DFT results

amorphous InGaZnO4 with a low mass density of 5.53 g cm⁻³, O atom (bonded to 3 In and 1 Zn; 2.57 Å from the defect) at an O vacancy holding two H (charge 0; as two H on metals; the missing O was bonded to 4 In; nearest metals In at 2.1 Å, In at 2.3 Å, In at 2.3 Å, In at 2.5 Å and Zn at 3.5 Å)
functional: r2SCAN
remark: not checked against measurements; a learned potential made the glass; the structure isn't a minimum in HSE06; with the core hole its sign may differ
initial-state O 1s binding-energy shift (relative to its element's mean in the defect-free film): 0.03 eV
initial-state O 1s binding-energy shift (relative to the same atom without the defect): -0.06 eV